gas-phase protolysis Ru(EtCp)(dmpd) + HCl → Ru(EtCp)Cl + Hdmpd, Hdmpd: 2,4-dimethyl-1,3-pentadiene, dmpd: 2,4-dimethylpentadienyl by PW6B95-D3(BJ)//ωB97X-D3(BJ) (remark: the same calculation in ωB97M-V missed its lab check on activation energies) → enthalpy of the singlet transition state for step 1 of 2 relative to the separated reactants at 298 K 19.0 kJ/mol
gas-phase ligand exchange CoCp(CO)2 + AlH3 → CoH(CO)2 + AlH2Cp by r²SCAN-D4//ωB97X-D3(BJ) (remark: not checked against measurements; one step's saddle wasn't found in DFT) → enthalpy of the singlet transition state for step 2 of 2 relative to the separated reactants at 298 K 5.6 kJ/mol
the gas-phase oxidative addition Ru(dmbd)(CO)2 + HCl → RuH(dmbd)Cl(CO)2, dmbd: 2,3-dimethylbutadiene by PW6B95-D3(BJ)//ωB97X-D3(BJ) (remark: the same calculation in ωB97M-V missed its lab check on activation energies; part of the path wasn't followed, so the barrier may be higher; one step's saddle wasn't found in DFT) → enthalpy of the singlet transition state for step 2 of 2 relative to the separated reactants at 298 K -23.5 kJ/mol
the gas-phase ligand exchange TiCl4 + SiH2Cl2 → TiHCl3 + SiHCl3 by PW6B95-D3(BJ)//ωB97X-D3(BJ) (remark: not checked against measurements; part of the path wasn't followed, so the barrier may be higher) → enthalpy of the singlet transition state relative to the separated reactants at 298 K 102.0 kJ/mol
oxidative addition Rh(CH2CHCH2)(CO)2(g) + H2(g) → RhH2(CH2CHCH2)(CO)2(g) by CCSD(T)//ωB97X-D3(BJ) (remark: the same calculation in ωB97M-V missed its lab check on activation energies; its basis overbinds saddles with such heavy atoms, so the barrier is probably too low) → enthalpy of the singlet transition state for step 1 of 2 relative to the separated reactants at 298 K 36.3 kJ/mol
WF6 + Al(N(CH3)2)3 → W(N(CH3)2)F5 + Al(N(CH3)2)2F (ligand exchange, gas phase) by PBE0-D3(BJ)//ωB97X-D3(BJ) (remark: not checked against measurements) → enthalpy of the singlet transition state for step 1 of 2 relative to the separated reactants at 298 K -4.2 kJ/mol
the gas-phase ligand exchange Rh(CH2CHCH2)3 + Al(C2H5)3 → Rh(CH2CHCH2)2(C2H5) + Al(CH2CHCH2)(C2H5)2 by r²SCAN-D4//ωB97X-D3(BJ) (remark: not checked against measurements; DFT didn't confirm the whole path; part of the path wasn't followed, so the barrier may be higher) → enthalpy of the singlet transition state for step 1 of 2 relative to the separated reactants at 298 K 6.5 kJ/mol
bimolecular gas-phase insertion step SiH2 + RhH(CO)4 → Rh(SiH3)(CO)4 by r²SCAN-D4//ωB97X-D3(BJ) (remark: the same calculation in ωB97M-V missed its lab check on activation energies; a lower saddle may exist) → enthalpy of the singlet transition state for step 2 of 2 relative to the separated reactants at 298 K -99.5 kJ/mol